DFT results

We ran HSE06 on r²SCAN geometries on an O atom (bonded to 1 In, 1 Ga and 2 Zn; to 1 In, 1 Ga and 1 Zn without the defect; 3.62 Å from the defect) at interstitial H (charge +1; as a hydroxyl; nearest metals Ga at 2.4 Å, Zn at 2.6 Å, Ga at 2.6 Å, Ga at 3.1 Å and Zn at 3.1 Å) in am-InGaZnO4 (remark: such values missed their lab check; a learned potential made the glass) and found that its C_Q(¹⁷O) is -3.31 MHz.
We ran HSE06 on r²SCAN geometries on an O atom (bonded to 2 In and 2 Zn; 2.95 Å from the defect) at interstitial H (charge -1; as a hydroxyl; nearest metals Ga at 2.2 Å, Zn at 2.2 Å, Ga at 2.5 Å, Zn at 2.6 Å and In at 3.1 Å) in amorphous indium gallium zinc oxide with an atomic ratio of In:Ga:Zn = 4:2:3 (remark: such values missed their lab check; a learned potential made the glass; metals trap two of the electrons, and in HSE06 such forms are almost never as stable as charge +1; includes a lasting rearrangement of the glass) and found that its C_Q(¹⁷O) is -2.66 MHz.